DFT results

Calculations on Zr2Ta3Ga4 (space group P21/c, monoclinic) with r2SCAN yield a per-atom electron population of the occupied Zr(4d) states of 3.0, a centre of gravity of the occupied Zr 4d states with respect to the Fermi energy of -1.68 eV, a per-atom electron population of the occupied Ta(5d) states of 4.0, a centre of gravity of the occupied Ta 5d states with respect to the Fermi energy of -1.85 eV, a per-atom electron population of the occupied Ga(4s) states of 1.1 and a centre of gravity of the occupied Ga 4s states with respect to the Fermi energy of -6.87 eV.